| formula | case | functional | shortest H–Pb separation, defect charge +1 [angstrom] | off-centre displacement of the H atom at charge +1 [angstrom] |
|---|---|---|---|---|
| galena (lead sulfide) | substitutional H on the S site | r2SCAN+rVV10 | 2.25 | 0.93 |